Si: silicon with 1 F and 1 Sn added, and 3 Si removed, in charge state −1, structure 2808a6 by r2SCAN => energy relative to the initial configuration -1.18 eV
MoS2: monolayer MoS2 with 4 O added, structure f151ca by PBEsol => energy relative to the initial configuration -4.83 eV
GaN: GaN with 1 C and 1 O added, and 1 N removed, in charge state +2, structure 031a81 by r2SCAN => energy relative to the initial configuration -4.98 eV
HfO2: the (−111) surface of monoclinic HfO2 with 4 H added and 1 O removed, structure 1cfb4e by PBEsol => energy relative to the initial configuration -0.09 eV